Calculated properties

At the HSE06 level, MoSe₄W (P6̄m2) shows an in-plane ⟨m_h*⟩ (HSE06) of 0.37 m_e.